Simulation summary

Calculations on La2CoPtN (P4/mmm) with r2SCAN yield an elastic stiffness C11 of 178 GPa, an elastic stiffness C12 of 77.6 GPa, an elastic stiffness C13 of 57.6 GPa, an elastic stiffness C33 of 271 GPa, an elastic stiffness C44 of 23.5 GPa and an elastic stiffness C66 of 46.1 GPa.
Calculations on TaCrSi$_4$ (C2/m) with r2SCAN yield an elastic stiffness C11 of 444 GPa, an elastic stiffness C12 of 120 GPa, an elastic stiffness C13 of 71.0 GPa, an elastic stiffness C22 of 267 GPa, an elastic stiffness C23 of 172 GPa and an elastic stiffness C33 of 348 GPa.
Calculations on C8H6ClN3O (P-1) with r²SCAN+rVV10 yield an elastic stiffness C44 of 3.8 GPa, an elastic stiffness C55 of 8.0 GPa, an elastic stiffness C66 of 3.8 GPa, an elastic stiffness C14 of -2.1 GPa, an elastic stiffness C15 of 0.8 GPa and an elastic stiffness C16 of -3.2 GPa.
Calculations on Bi2Ti3(PO4)6 (R3) with r2SCAN yield an elastic stiffness C15 of 0.9 GPa.
With r2SCAN, we obtain for orthorhombic Ba$_2$SiO$_4$ an elastic stiffness C11 of 165 GPa, an elastic stiffness C12 of 56.3 GPa, an elastic stiffness C13 of 54.8 GPa, an elastic stiffness C22 of 128 GPa, an elastic stiffness C23 of 47.3 GPa and an elastic stiffness C33 of 120 GPa.
Calculations on C$_4$H$_8$N$_2$O$_6$U (C2/c) with r²SCAN+rVV10 yield an elastic stiffness C46 of -2.9 GPa.
With r2SCAN, we obtain for Nb$_5$Pt$_4$Au (P4/mmm) an elastic stiffness C11 of 422 GPa, an elastic stiffness C12 of 94.7 GPa, an elastic stiffness C13 of 177 GPa, an elastic stiffness C33 of 376 GPa, an elastic stiffness C44 of 148 GPa and an elastic stiffness C66 of 52.3 GPa.
Calculations on K3AlAs2 (P-1) with r²SCAN+rVV10 yield an elastic stiffness C11 of 31.2 GPa, an elastic stiffness C12 of 11.1 GPa, an elastic stiffness C13 of 12.8 GPa, an elastic stiffness C22 of 32.0 GPa, an elastic stiffness C23 of 15.9 GPa and an elastic stiffness C33 of 36.8 GPa.
Calculations on LaNiSn3 (Cmmm) with r2SCAN yield an elastic stiffness C44 of 37.3 GPa, an elastic stiffness C55 of 51.0 GPa and an elastic stiffness C66 of 47.8 GPa.
With r2SCAN, we obtain for Sr$_6$RhAg$_2$ (P2$_1$/c) an elastic stiffness C46 of -0.3 GPa.
Calculations on BaRh$_2$Ga$_5$ (Immm) with r2SCAN yield an elastic stiffness C11 of 106 GPa, an elastic stiffness C12 of 44.5 GPa, an elastic stiffness C13 of 4.1 GPa, an elastic stiffness C22 of 113 GPa, an elastic stiffness C23 of 27.4 GPa and an elastic stiffness C33 of 65.9 GPa.
With r2SCAN, we obtain for SrY$_2$RhO$_6$ (P2$_1$/c) an elastic stiffness C11 of 230 GPa, an elastic stiffness C12 of 103 GPa, an elastic stiffness C13 of 78.2 GPa, an elastic stiffness C22 of 285 GPa, an elastic stiffness C23 of 72.4 GPa and an elastic stiffness C33 of 136 GPa.
With r²SCAN+U, we obtain for NaFeGe$_2$O$_6$ (C2/c) an elastic stiffness C44 of 57.3 GPa, an elastic stiffness C55 of 34.1 GPa, an elastic stiffness C66 of 58.7 GPa, an elastic stiffness C15 of 24.9 GPa, an elastic stiffness C25 of 19.9 GPa and an elastic stiffness C35 of 12.1 GPa.
Calculations on C$_3$H$_{14}$Cl$_5$N (Cc) with r²SCAN+rVV10 yield an elastic stiffness C44 of 5.7 GPa, an elastic stiffness C55 of 3.3 GPa, an elastic stiffness C66 of 3.5 GPa, an elastic stiffness C15 of 0.8 GPa, an elastic stiffness C25 of 0.9 GPa and an elastic stiffness C35 of -0.4 GPa.
With r²SCAN+U, we obtain for double perovskite NiMnIn$_2$O$_6$ an elastic stiffness C11 of 336 GPa, an elastic stiffness C12 of 157 GPa, an elastic stiffness C13 of 132 GPa, an elastic stiffness C22 of 381 GPa, an elastic stiffness C23 of 130 GPa and an elastic stiffness C33 of 237 GPa.
With r2SCAN, we obtain for Hf$_2$TiRu$_3$ (P4/mmm) an elastic stiffness C11 of 416 GPa, an elastic stiffness C12 of 109 GPa, an elastic stiffness C13 of 115 GPa, an elastic stiffness C33 of 418 GPa, an elastic stiffness C44 of 85.4 GPa and an elastic stiffness C66 of 86.7 GPa.
Calculations on Ca$_2$CrAsO$_6$ (P2$_1$/m) with r²SCAN+U yield an elastic stiffness C44 of 126 GPa, an elastic stiffness C55 of 110 GPa, an elastic stiffness C66 of 112 GPa, an elastic stiffness C15 of 10.4 GPa, an elastic stiffness C25 of -3.0 GPa and an elastic stiffness C35 of -9.1 GPa.
Calculations on SrP$_2$ (P2$_1$/c) with r2SCAN yield an elastic stiffness C44 of 25.3 GPa, an elastic stiffness C55 of 28.2 GPa, an elastic stiffness C66 of 32.7 GPa, an elastic stiffness C15 of 7.2 GPa, an elastic stiffness C25 of 0.3 GPa and an elastic stiffness C35 of -2.9 GPa.
With r²SCAN+rVV10, we obtain for ZrTe5 (Cmcm) an elastic stiffness C11 of 85.0 GPa, an elastic stiffness C12 of 4.9 GPa, an elastic stiffness C13 of 22.7 GPa, an elastic stiffness C22 of 30.6 GPa, an elastic stiffness C23 of 5.1 GPa and an elastic stiffness C33 of 72.4 GPa.
With r²SCAN+rVV10, we obtain for C$_{22}$H$_{18}$Cu$_4$I$_4$N$_4$S$_2$ (P$\bar{1}$) an elastic stiffness C45 of 3.9 GPa, an elastic stiffness C46 of 2.1 GPa and an elastic stiffness C56 of 2.6 GPa.
Calculations on ScZrRuCu (F-43m) with r2SCAN yield an elastic stiffness C11 of 189 GPa, an elastic stiffness C12 of 119 GPa and an elastic stiffness C44 of 57.7 GPa.
Calculations on Zr$_4$SnSb$_7$ (Pm) with r2SCAN yield an elastic stiffness C11 of 162 GPa, an elastic stiffness C12 of 62.9 GPa, an elastic stiffness C13 of 49.4 GPa, an elastic stiffness C22 of 154 GPa, an elastic stiffness C23 of 51.8 GPa and an elastic stiffness C33 of 174 GPa.
With r2SCAN, we obtain for La$_2$Co$_3$CuGe$_4$ (P$\bar{4}$m2) an elastic stiffness C11 of 200 GPa, an elastic stiffness C12 of 50.5 GPa, an elastic stiffness C13 of 73.6 GPa, an elastic stiffness C33 of 147 GPa, an elastic stiffness C44 of 78.2 GPa and an elastic stiffness C66 of 62.9 GPa.
With r2SCAN, we obtain for Rb$_2$Zn$_3$S$_4$ (Ibam) an elastic stiffness C11 of 59.2 GPa, an elastic stiffness C12 of 26.9 GPa, an elastic stiffness C13 of 16.6 GPa, an elastic stiffness C22 of 56.5 GPa, an elastic stiffness C23 of 21.0 GPa and an elastic stiffness C33 of 51.2 GPa.